Calculated properties

formula & case & functional & remark & blue shift of the absorption edge [eV] & hole optical mass [m_0] & bare plasma frequency ω$_{p}$ [eV] \\
\hline
bulk InAs (F-43m) in which 1.56% of the indium sites are occupied by beryllium (impurity density 2.8×10²⁰ cm⁻³) & periodically repeated neutral impurity, at the pure host's r2SCAN+rVV10 lattice constants, SOC not included & TASK on r2SCAN geometries & the same calculation in HSE06 missed its lab check & 0.257 & 0.459 & 0.913 \\